Calculated properties

| crystal | space group | case | functional | remark | result |
|---|---|---|---|---|---|
| C | Fd$\bar{3}$m, no. 227 | Ag at a substitutional site, neutral, 3 unpaired electrons | r²SCAN + T-matrix | not checked against measurements; leaves out scattering by the defect's spin or reorientation | first (lowest) phonon-scattering resonance frequency, from phase shifts, whether sharp or broad 5.4 THz |
| amorphous multicomponent oxide with In, Ga and Zn cations in a mole ratio of 1:4:1 | - | O atom (neighbours Ga at 1.84 Å (which has 4 O), Zn at 1.92 Å (4 O), In at 2.26 Å (5 O)), defect-free, quenched sample 5, 1 eV broadening, energy scale calibrated to ZnO's measured peak | r²SCAN with a full core hole | such values missed their lab check; a learned potential made the glass | oxygen K-edge XAS onset (0.25 Mb cross-section threshold) 532.02 eV; centroid energy of the O K-edge absorption spectrum between 528 and 548 eV 538.44 eV; O K-edge XAS peak position (1st of 4 peaks) 533.8 eV; O K-edge NEXAFS peak energy (2nd peak out of 4) 537.0 eV; O K-edge photoabsorption peak location (no. 3 of 4) 540.2 eV; X-ray absorption peak energy E$_p$ (O K edge, 4th of 4 peaks) 543.6 eV |
| uncovered (111) face of platinum | - | surface Pt atom (bonded to 9 Pt, and to Cl of the adsorbate; level with the adsorbate-free surface's top heavy atom; one of 6 alike) beside the adsorbed product of the step TiCl3* → TiCl2* + Cl* (earlier: TiCl4 dissociates at its bond to Cl), coverage 0.94 per nm² | r²SCAN ΔSCF on r²SCAN+rVV10 geometries | its lab check passed, but had no case like this; the program warned about the relaxation's electronic state; the product may have lower forms | Pt 4f7/2 core-level binding energy (CLBE, Fermi-level reference, aligned to one measured peak) 70.97 eV; Pt 4f7/2 core-level shift with respect to the substrate line -0.09 eV; ΔBE_initial(Pt 4f7/2) vs. substrate peak -0.20 eV; final-state contribution to the Pt 4f7/2 core-level shift relative to the substrate peak 0.11 eV |
| wurtzite GaN | P6$_3$mc, no. 186 | B–Be defect pair (B$_\text{Ga}$–Be$_\text{i}$), charge +1, spin 1/2, about Cs symmetry, nucleus: Ga with 4 N at 1.93 to 1.95 Å, 4.81 Å from the atom with the most spin, mean of 2 alike | r²SCAN on HSE06 geometries | this charge is never the stable one | C$_Q$(⁶⁹Ga) 2.77 MHz; N↑ − N↓ in the atom's Voronoi cell 0.006 electrons |
| gaseous SnCl3(NHtBu) | - | name: (tert-butylamido)trichlorotin | binary-encounter-Bethe (BEB) theory on G0W0 levels//ωB97X-D3(BJ) | not checked against measurements | σ$_{ion}$ (total, electron impact, 10 eV) 0.0339 Å²; σ$_{ion}$ (total, electron impact, 12 eV) 0.340 Å²; σ$_{ion}$ (total, electron impact, 15 eV) 3.30 Å²; σ$_{ion}$ (total, electron impact, 20 eV) 9.78 Å²; σ$_{ion}$ (total, electron impact, 30 eV) 18.8 Å²; σ$_{ion}$ (total, electron impact, 50 eV) 25.9 Å² |
| m-HfO$_2$($\bar{1}$11) fluorinated to 18.3 F per nm² | - | ligand transfer F* + Al(CH3)3 → CH3* + AlF(CH3)2, which hands CH3 to a top Hf atom (originally bonded to 5 F and 3 O; already with 2 CH3 in place of as many F), 1.31 nm² cell | RPBE//r²SCAN+rVV10 | not checked against measurements; the starting surface has a lower form; the surface is metastable, as it has a lower form | adsorption energy before reaction (negative if bound) 0.08 eV |
| amorphous SiO$_2$ (1.4 free OH per nm²) | - | reaction Si(tfac)2* + Htfac(g) → Si(tfac)3* + H* (on O) (tfac = trifluoroacetylacetonate) at a top Si atom (originally bonded to 4 O), 1.45 nm² cell | HSE06-D3(BJ)//r²SCAN+rVV10 | not checked against measurements; a state may be metastable; another Si also takes a fifth neighbour, which the equation doesn't show; crowded by its periodic images; one patch of a glass that a learned potential made; the site is in a strained three-membered ring; the surface is metastable, as it has a lower form | reaction energy of the ligand's uptake -0.60 eV |
| baddeleyite (ZrO$_2$) | - | Mg–Mg defect pair (Mg$_\text{Zr}$–Mg$_\text{Zr}$), in its lowest form at each charge | HSE06 | not checked against measurements | relaxation volume of the defect with charge -2, electron chemical potential at the VBM -1.8 Å^3; relaxation volume in charge state -2 with the Fermi level at the conduction band minimum -0.7 Å^3; gradient of formation energy against tensile biaxial strain, (001) plane, charge -2, p-type limit (E$_F$ at VBM) -47 meV/%; strain derivative of the defect formation energy under uniaxial tension along [100], charge state -2, Fermi level at the VBM -82 meV/% |
| reaction Al(EtCp)(CH3)2* → Al(CH3)2* + (EtCp)* on Al-terminated NiAl(100) | - | - | harmonic transition-state theory on optB88-vdW//rev-vdW-DF2 | the same calculation in rev-vdW-DF2 missed its lab check on barriers; no saddle, as the path falls straight to the products | log10(k$_{rev}$/s⁻¹) at 300 °C, per site at unit coverages 6.4; log10 of the reaction probability per gas-surface collision at 300 °C 0.0 |
| aqueous-phase Si–N bond breaking by HF in silicon nitride modeled by the Si(NH$_2$)$_2$(OH)-NHSiH$_3$ cluster | - | 4 further explicit waters, etchant at 1 mol/L, associative path | ωB97M-V/SMD//B3LYP-D4 | this method missed its lab check; probably overstates the barrier, as another protonated group would leave first; ωB97M-V's Si-N barriers are far below those from measured etch rates | contribution of the gas-phase electronic energy to Δ‡G at T = 25 °C 64.4 kJ/mol; continuum solvation contribution to the Gibbs energy of activation at 25 °C 6.0 kJ/mol; zero-point energy contribution to the Gibbs free energy of activation at 25 °C -15.0 kJ/mol; thermal enthalpy term ΔH‡_therm of the Gibbs energy of activation at 25 °C -1.5 kJ/mol; entropy term (-TΔS) of the free energy barrier at 25 °C 3.1 kJ/mol |
| RuSi | Pm$\bar{3}$m, no. 221 | Y at the Si position | r2SCAN | not checked against measurements | Y impurity formation energy, referenced to bulk Y and bulk Si 0.85 eV |
| N-decorated O vacancy near the interface of amorphous La$_2$O$_3$ on amorphous SiO$_2$ | - | 0.5 Å into the amorphous La2O3 from interface 1 | r2SCAN | one site in one model; the glass itself may hold the carrier; includes a wider rearrangement of the stack; the same calculation in HSE06 missed its lab check | E$_t$ − E$_v$ (+2/+1), a-La$_2$O$_3$ 0.90 eV |
| P-4m2 GaAlAs$_2$ with 3.4×10²⁰ Be atoms/cm³ occupying 3.12% of the Ga positions | - | ordered alloy, periodic array of neutral dopants, at the undoped r2SCAN lattice, no spin-orbit coupling | LAK on r²SCAN geometries | not checked against measurements | hole–dopant coupling strength (RMS matrix element × cell volume, Δk = 0.48 Å⁻¹, 0.17 eV from the VBM) 24 eV Å³ |
| amorphous InZnO_x (In/Zn = 5/1) | - | In atom (bonded to 5 O; 3.22 Å from the defect) at an O vacancy holding one H (charge +1; as H on metal; the missing O was bonded to 2 In and 1 Zn; nearest metals Zn at 1.9 Å, In at 2.2 Å, In at 2.6 Å, Zn at 2.7 Å and In at 3.3 Å) | r2SCAN | such values missed their lab check, which had only other elements; a learned potential made the glass; includes a lasting rearrangement of the glass | ¹¹⁵In NQCC (C_Q) -110 MHz; quadrupolar asymmetry 0.69 |
| amorphous GaZnO_x (Ga/Zn = 2/1) | - | O atom (bonded to 2 Ga and 2 Zn; 2.66 Å from the defect) at an O vacancy (charge +2; the missing O was bonded to 2 Ga and 2 Zn; nearest metals Ga at 2.1 Å, Ga at 2.3 Å, Zn at 2.4 Å, Zn at 2.7 Å and Ga at 3.6 Å) | r2SCAN | such values missed their lab check; a learned potential made the glass | ¹⁷O quadrupolar coupling constant C_Q -4.00 MHz; quadrupolar asymmetry 0.46 |
| reaction HfF4(g) + 3/2 (CH3)3CNH2(g) → HfN(s) + CH3C(CH2)CH3(g) + 1/2 CH3C(CH3)NH(g) + 1/4 C2H4(g) + 4 HF(g) | - | - | r²SCAN+rVV10//rev-vdW-DF2 | this method missed its lab check, putting depositions too far uphill | electronic reaction energy ΔE$_r$ 5.39 eV; reaction free energy at 200 °C with each gas at 1 bar 2.99 eV; reaction free energy at 300 °C with each gas at 1 bar 2.54 eV; reaction free energy at 400 °C with each gas at 1 bar 2.10 eV |
| amorphous GaZnO_x (Ga/Zn = 1/1) | - | O atom (bonded to 1 Ga and 3 Zn; 2.83 Å from the defect) at an O vacancy holding one H (charge +1; as H on metal; the missing O was bonded to 2 Ga and 2 Zn; nearest metals Ga at 1.8 Å, Ga at 2.1 Å, Zn at 2.4 Å, Zn at 2.4 Å and Zn at 3.5 Å) | LAK on r²SCAN geometries | such values missed their lab check; a learned potential made the glass | ¹⁷O quadrupolar coupling constant C_Q -2.60 MHz |
| Cu-for-Si substitution at the (111) twin boundary of MnP-structure NiSi | - | 0.88 solute atoms per nm² | PBEsol | not checked against measurements; the solute's site lies off the boundary plane | E$_{seg}$ (best site, relative to the matching site in bulk NiSi, negative if bound) -0.02 eV |
| amorphous multicomponent oxide with In, Ga and Zn cations in a mole ratio of 1:2:1 | - | O atom (bonded to 1 Ga and 3 Zn at 1.90 to 2.12 Å), defect-free, quenched sample 8 | r2SCAN | such values missed their lab check; a learned potential made the glass | ¹⁷O quadrupolar coupling constant C_Q 1.80 MHz; quadrupolar asymmetry 0.62 |
| hydrogen interstitial defect in amorphous In-Ga-Mg oxide of metal composition In:Ga:Mg = 1:1:1 | - | 154-atom sample no. 2 | HISS + transition-state theory with r²SCAN prefactors | a learned potential made the glass; the activation energy is too high, to judge by measurements on In-Ga-Zn oxides | log D (base 10, D in cm²/s) for the +1 charge state at 100 °C -16.1; log D (base 10, D in cm²/s) for the +1 charge state at 200 °C -13.1; log D (base 10, D in cm²/s) for the +1 charge state at 300 °C -11.2; log D (base 10, D in cm²/s) for the +1 charge state at 400 °C -9.9 |
| intermediate of the gas-phase ligand exchange Mo(CH2CHCH2)Cp(CO)2 + AlH(CH3)2 → MoHCp(CO)2 + Al(CH2CHCH2)(CH3)2 | - | singlet, with both the old and the new bonds | ωB97X-D3(BJ) | - | Al-C bond distance (bond that forms during the reaction) 1.99 Å; Al-C MBO (bond formed on reaction) 0.98 |
| diamond cubic Si | Fd$\bar{3}$m, no. 227 | Ga–Cr defect pair (Ga$_\text{Si}$–Cr$_\text{i}$), charge 0, spin 5/2, about C3v symmetry, nucleus: Si with 4 Si at 2.35 to 2.36 Å, 4.55 Å from the atom with the most spin, mean of 3 alike | HSE06 | the isotropic part lacks core polarization | ²⁹Si a$_{iso}$ -2.68 MHz; silicon-29 dipolar hyperfine coupling constant (A∥ − A$_{iso}$)/2 -0.19 MHz |
| gaseous VCl3(NHtBu) | - | name: (tert-butylamido)trichlorovanadium | PBE0-D3(BJ)//ωB97X-D3(BJ) | not checked against measurements; the double hybrid and the other functionals disagree | vertical IP 8.60 eV |
| aqueous conversion of [Fe(C6H9N3O2)(OH)(H2O)3]²⁺ (octahedral, sextet, ligand bound by 1 carboxyl O and 1 ring N, protonated at amine N and ring N) to [Fe(C6H10N3O2)(OH)2(H2O)3]²⁺ (octahedral, sextet, ligand bound by 1 carboxyl O, protonated at amine N and ring N ×2) | - | balanced by liquid water; ligand, in any protonation state: L-histidinate | ωB97M-V/SMD//B3LYP-D4 with no outer waters | not checked against measurements | standard Gibbs energy change (ΔG°, 25 °C) 6.2 kJ/mol |
| Ni atom dissolved interstitially in amorphous GeSe | - | charge 0, mean over cells | DD-PBE0 on r²SCAN geometries | not checked against measurements; a learned potential made the glass | E$_m$ for migration 10 Å away from the lowest-energy site 1.24 eV |
| SiH$_2$N(CH$_3$)$_2$(ads) → SiHN(CH$_3$)$_2$(ads) + H(ads) on HfSi(210) (Si termination, b < c < a setting) | - | - | harmonic transition-state theory on RPBE//rev-vdW-DF2 | - | lg(k$_{fwd}$/s⁻¹) at 200 °C 10.7; lg(k$_{fwd}$/s⁻¹) at 300 °C 11.2; lg(k$_{fwd}$/s⁻¹) at 400 °C 11.5; log10(k$_{rev}$/s⁻¹) at 300 °C, per site at unit coverages 11.3 |
| wurtzite AlN | P6$_3$mc, no. 186 | Hf–Y defect pair (Hf$_\text{Al}$–Y$_\text{Al}$), charge 0, spin 1/2, about C1 symmetry, nucleus: Hf with 4 N at 2.02 to 2.10 Å, part of the defect and with the most spin | PBEsol on HSE06 geometries | - | N↑ − N↓ in the atom's Voronoi cell 0.276 electrons |
| short-circuited HfN(111)/wz-Ga$_{0.67}$Sc$_{0.33}$N(0001)/HfN(111) heterostructure with each electrode terminated by its Hf plane | - | 8 cation planes thick, ordered alloy with zigzag chains of the rarer cation, rock-salt HfN strained to fit the film, single domain, planes counted from the interface that the polarization points away from | r²SCAN+rVV10 | not checked against measurements; an interface reacted | average cation Bader charge in cation layer 7 1.24 e; average cation Bader charge in cation layer 8 0.46 e |
| amorphous InZnO_x (In/Zn = 1/3) | - | In atom (bonded to 6 O; 3.99 Å from the defect) at an O vacancy holding one H (charge +1; as H on metal; the missing O was bonded to 3 In and 1 Zn; nearest metals In at 2.0 Å, In at 2.3 Å, Zn at 2.6 Å, In at 2.7 Å and In at 3.6 Å) | LAK on r²SCAN geometries | such values missed their lab check, which had only other elements; a learned potential made the glass | ¹¹⁵In NQCC (C_Q) -194 MHz |
| tetragonal (P42/nmc) HfO2 with Tb on 18.8% of the cation sites and compensating vacancies on 4.69% of the O sites | - | stress-free, one quasi-random Hf26Tb6O61 cell | LDA | the same calculation in r2SCAN+rVV10 missed its lab check; the tetragonal cell is distorted, and is tetragonal only on average; linear only in small fields; functionals disagree widely; nearer to cubic than to tetragonal | average clamped static dielectric constant 27.8; smallest principal value of ε$_r$^S (static) 25.5; middle eigenvalue of the static dielectric tensor at fixed strain 26.4; maximum principal value of the clamped static dielectric tensor (constant strain) 31.3 |
| insertion TaI$_5$(g) + SiHCl(g) → Ta(SiHClI)I$_4$(g) | - | - | ωB97X-D3(BJ) | - | internuclear separation of the reacting Ta–I bond in the first reactant 2.61 Å; Mayer bond order in reactant 1 of the Ta–I bond involved in the reaction 1.26; Hirshfeld atomic charge on tantalum in reactant 1 0.34 e |
| reaction Ru(cod)(CO)3* → Ru(CO)3* + cod* on Ru(0001) precovered with 10.1 H per nm² | - | 1.59 nm² cell, cod: 1,5-cyclooctadiene | rev-vdW-DF2 | this method missed its lab check on clean surfaces' barriers; a bond is so stretched that an adsorbate may be little more than its pieces; a ligand is bound by another atom than usual; the search may have missed a lower arrangement of the layer; only an estimate, as no saddle converged | forward activation barrier from the adsorbed reactant 2.61 eV |